1. Co$_{3}$Cr$_{4}$(PO$_{4}$)$_{6}$ (P-1, #2): r²SCAN+rVV10 maximum on-site magnetic moment 2.57 μ_B, magnetization 0.00 T, energy gain of the FM state over the most stable alternative spin configuration -11 meV per magnetic atom
2. lithium niobium selenide LiNb$_{2}$Se$_{4}$ (P-3m1, #164): r²SCAN+rVV10 G-modulus 37 GPa, tensile modulus 92 GPa
3. ZrIr (Cmcm): r2SCAN G-modulus 69 GPa, tensile modulus 186 GPa
4. strontium cobalt iridium oxide Sr$_{3}$CoIrO$_{6}$ (R-3c, #167): r2SCAN theoretical density 6.87 g/cm³, decomposition energy (negative if stable) 8 meV atom⁻¹, cohesion energy 5.31 eV per atom
5. zincblende CdSe, (331)-oriented surface: r²SCAN+rVV10 (remark: may be polar) E$_{surf}$ 0.6 J/m2
6. Cu$_{2}$CdGeSe$_{3}$S (Cm, #8): HSE06 calculated smallest valence-to-conduction band separation at the same k-point 1.08 eV, theoretical density 5.36 g/cm³, decomposition energy (negative if stable) 3 meV atom⁻¹
7. ZnAlON (Pca2$_{1}$, #29): HSE06 valence-band N$_{v}$*K* at the HSE06 level 2.5, m$_{h}$* in the lightest direction (HSE06) 0.51 m_0, m$_{h}$* in the heaviest direction (HSE06) 7.06 m_0, minimum vertical separation between the two highest valence bands near the VBM (HSE06) 0.10 eV, assured hole Fermi surface complexity factor (HSE06) 2.5, assured m*$_{DOS}$,h (HSE06) 2.20 m_0
8. magnesium vanadium oxide MgV$_{2}$O$_{5}$ (Cmcm, #63): PBE0 heat of formation -2.7 eV per atom
9. ilmenite LiNbO$_{3}$: Boltzmann equation in r²SCAN+rVV10 off-diagonal fraction κ$_{OD}$/κ$_{L}$ at 300 K (BTE, r2SCAN) 14.11 %, lattice thermal conductivity anisotropy ratio κ$_{max}$/κ$_{min}$ at 300 K (BTE, r2SCAN) 1.22, smallest principal value of the lattice thermal conductivity tensor at 300 K from the Boltzmann transport equation with r²SCAN 3.24 W/(m K), average phonon linewidth-to-frequency ratio at 300 K from the Boltzmann transport equation with r2SCAN 5.28 %, r2SCAN BTE lattice thermal conductivity at 300 K, averaged over x, y and z 3.73 W/(m K), average lattice thermal conductivity at 300 K for a grain size of 20 nm (r2SCAN+rVV10) 2.33 W/(m K) [experiment: LiNbO3 (R3c): thermal conductivity = 4.6 W/(m K)]
10. Sc$_{2}$TaCo$_{3}$ intermetallic (Cmmm, #65): r²SCAN+rVV10 compression modulus 140 GPa
11. ordered InTe$_{0.5}$Se$_{0.5}$ (P-6m2, #187): G0W0@r²SCAN G0W0 onset of fast impact ionisation for electrons 4.93 eV, calculated G₀W₀ bandgap E$_{g}$ entering the impact ionisation rates 0.90 eV, G0W0 onset energy for rapid impact ionization by hot holes 4.2 eV, one-shot GW lifetime of electrons 15 eV above the bottom of the conduction band 0.51 fs
12. MgGeN2 (I-42d): r2SCAN heat of formation -0.7 eV per atom
13. indium telluride InTe (P6$_{3}$/mmc, #194), temperature: 300, bands: hse06, carriers: electrons, doping: 19: phonons at Γ and the response to a field (r²SCAN+rVV10) ε$_{s}$ (AMSET input) 10.4, effective polar-mode energy E$_{po}$ 21 meV
14. Mg$_{2}$RuSn intermetallic (F-43m, #216): r2SCAN current spin polarization (I$_{maj}$ − I$_{min}$)/(I$_{maj}$ + I$_{min}$) 0.00 %, smallest unscreened plasma frequency for any polarisation direction 5.45 eV, largest principal value of the plasma frequency tensor 5.45 eV, resistivity scaling figure of merit ρ$_{0}$ × λ 10.0 10⁻¹⁶ Ω m², ρλ along the best axis 10.0 10⁻¹⁶ Ω m², resistivity–mean free path product along the least favorable axis 10.0 10⁻¹⁶ Ω m²
15. In2Te2Se (Cc): r2SCAN theoretical density 5.31 g/cm³, decomposition energy (negative if stable) 11 meV atom⁻¹, cohesion energy 2.90 eV per atom
16. Na2ZnSiO4 (Pc): r2SCAN compression modulus 85 GPa
17. gold indium sulfide AuInS$_{2}$ (I-42d, #122): HSE06 with spin-orbit coupling where it matters, over all directions conduction-band effective mass 0.07 m_0
18. bismuth cadmium selenide Bi$_{4}$CdSe$_{7}$ (P2$_{1}$/m, #11), temperature: 900, bands: hse06, carriers: electrons, doping: 19: AMSET without the carriers' screening of phonons (r²SCAN's bands fitted to HSE06's, with spin-orbit coupling) electron mobility at 900 K (AMSET) 25 cm² V⁻¹ s⁻¹, electron drift mobility along the second-best axis at T = 900 K from AMSET 20 cm² V⁻¹ s⁻¹, fraction of electron scattering due to polar phonons in the pure crystal at 900 K 94 %, intrinsic electron–polar-phonon scattering rate at 900 K 214.4 per ps, electron mobility at n = 10¹⁹ cm⁻³ and 900 K (AMSET) 24 cm² V⁻¹ s⁻¹, electrical conductivity at an electron concentration of 10¹⁹ cm⁻³ and 900 K (AMSET) 41 S/cm
19. Ti5CoSb2 (I4/mcm): r2SCAN compression modulus 118 GPa
20. Na$_{2}$Pb(BO$_{3}$)$_{2}$ (R-3, #148): r2SCAN total magnetic moment per atom 0.0 μ_B/atom
21. ruthenium silicide Ru$_{3}$Si$_{7}$ (Im-3m, #229): PBEsol G-modulus 20 GPa, tensile modulus 57 GPa
22. NaScHfO4 (Pmc21): r2SCAN theoretical density 6.11 g/cm³, decomposition energy (negative if stable) 10 meV atom⁻¹, cohesion energy 6.66 eV per atom
23. Ge$_{2}$Te$_{3}$ (P-31m, #162): r2SCAN theoretical density 5.69 g/cm³, decomposition energy (negative if stable) 25 meV atom⁻¹, cohesion energy 2.95 eV per atom, total DOS at the Fermi energy 0.42 per eV per atom
24. magnesium vanadium oxide Mg$_{2}$VO$_{3}$ (P-3m1, #164), temperature: 300, mass of: Mg, mass: 50.9: Boltzmann equation in r²SCAN, with Mg's mass set to 50.9 (remark: without scattering by spins) b-direction κ$_{ph}$ at 300 K from the Peierls–Boltzmann equation at the r²SCAN level, with one element assigned a different atomic mass 20.78 W/(m K), lattice thermal conductivity along the c axis at 300 K (BTE, r2SCAN, one element's mass modified) 25.04 W/(m K)
25. Sr2ZnSbP (Cmc21): r²SCAN+rVV10 compression modulus 43 GPa
26. CaAgIn$_{4}$ intermetallic (Cmcm, #63): isotropic Eliashberg theory in r²SCAN superconducting T$_{c}$ within the isotropic approximation to Eliashberg theory 0.5 K
27. niobium silicide Nb$_{5}$Si$_{3}$ (I4/mcm, #140): G0W0@r²SCAN G0W0 electron lifetime at 2 eV 7.6 fs, G0W0 electron inelastic scattering length at 2 eV 2.1 nm, G0W0 electron inelastic scattering length at 5 eV 0.5 nm, quasihole lifetime at 2 eV from one-shot GW 6.9 fs, G0W0 hole inelastic mean free path at 2 eV 1.1 nm
28. palladium germanide Pd$_{4}$Ge (P-1, #2): r2SCAN Fermi velocity (RMS average) 5.56 10⁵ m/s, plasma frequency for light polarized along a 5.07 eV, Drude plasma frequency for E ∥ b 5.00 eV, c-axis plasma frequency 5.10 eV
29. Na$_{2}$HgGeTe$_{4}$ (I-4, #82): HSE06 calculated smallest valence-to-conduction band separation at the same k-point 1.68 eV
30. CoSO4 (Cmcm): r2SCAN maximum on-site magnetic moment 2.56 μ_B, magnetization 0.00 T, energy gain of the FM state over the most stable alternative spin configuration -12 meV per magnetic atom [experiment: ordered moment = 3.3 μB (CrVO4 type, for Co)]
31. terbium copper tin germanide Tb$_{3}$Cu$_{4}$Sn$_{2}$Ge$_{2}$ (Immm, #71): r2SCAN electron-phonon resistivity at 300 K along the direction of highest conductivity 12.26 μΩ cm
32. NbCrSi (P-62m), (11-20) surface, no spin: PBEsol E$_{surf}$ 3.2 J/m2